DFT results

When the gas-phase ion-pair formation e⁻ + NiF(iPr-amd) → NiF⁻ + iPr-amd⁺ (rearranged) + e⁻ (iPr-amd: N,N'-diisopropylacetamidinato) is calculated with B2GP-PLYP-D3(BJ)//ωB97X-D3(BJ) (remark: not checked against measurements; a ground state's spin is unsure), the thermochemical threshold energy at 0 K is 8.10 eV.

We ran r²SCAN ΔSCF on r²SCAN+rVV10 geometries on a Cl atom (in Cl2Nb; bonded to Nb, and to W of the surface; one of 2 alike) of reacted NbCl5 (split into Cl2Nb (on W) and 3 × Cl (on W)) on clean W(110) (surface coverage 0.88 nm⁻²) (remark: its lab check passed, but had no case like this; other products may be lower) and found that its core-level Cl 2p3/2 binding energy (from the Fermi level, calibrated to one measured line) is 199.09 eV.

When an O atom (bonded to 3 In and 1 Ga; 3.41 Å from the defect) at an O vacancy (charge +2; the missing O was bonded to 1 In and 2 Zn; nearest metals Zn at 2.0 Å, In at 2.0 Å, Zn at 2.1 Å, Ga at 3.5 Å and In at 3.7 Å) in non-crystalline In–Ga–Zn oxide with [In]:[Ga]:[Zn] = 1:2:1 is calculated with LAK on r²SCAN geometries (remark: such values missed their lab check; a learned potential made the glass; includes a lasting rearrangement of the glass; the sign means little, as η is near 1), the quadrupole coupling C_Q of ¹⁷O is -2.18 MHz.

We ran r²SCAN molecular dynamics on the recoil ejection of HfCl from the surface of monoclinic HfO₂ (1̄11) slab, initially bare and then modified by exchanging O for 2 Cl (3.1 per nm²) (25.31 eV recoil along the outward surface normal applied to HfCl as a unit, bridging ligands included, 4 Hf-O, 1 Hf-Cl and 1 Cl-Hf surface bonds, Hf 2.33 Å beneath the topmost atom, 1.31 nm² supercell, T = 0 K, single MD trajectory, fragment taken as the kicked atoms with any ligands carried along, less any that detached) and found that its magnetic moment within the departing fragment's atomic spheres (at 101.2 fs) is 0.00 μB, its magnetic moment within the departing fragment's atomic spheres (at 127.43 fs) is 0.00 μB, its magnetic moment within the departing fragment's atomic spheres (at 155.63 fs) is 0.00 μB, its magnetic moment within the departing fragment's atomic spheres (at 195.96 fs) is 0.00 μB, its magnetic moment within the departing fragment's atomic spheres (at 235.58 fs) is 0.00 μB and its magnetic moment within the departing fragment's atomic spheres (at 284.21 fs) is 0.00 μB.